DFT results

When a two-dimensional structure of PbSiSe<sub>2</sub>Te is calculated with MACE-MPA-0 (machine-learned potential) (remark: doubtful: it includes the strain energy of another functional's geometry), the formation energy is -0.15 eV atom⁻¹.